{"compound": "freestanding (10-10)-oriented film of wurtzite ZnO (P63mc, 6 cation layers thick)", "system": "2×1 cell, with 2 H2O taken up on each face per 34 Å² cell", "method": "r2SCAN+rVV10", "remark": "not checked against measurements", "surface stress along the 6.46 Å cell edge (tensile positive) [N/m]": 0.91, "surface stress f⊥ (perpendicular to the 6.46 Å cell edge, positive for tension) [N/m]": 1.45, "shear surface stress abs(f12) (axis 1 along the 6.46 Å lattice vector) [N/m]": 0.00}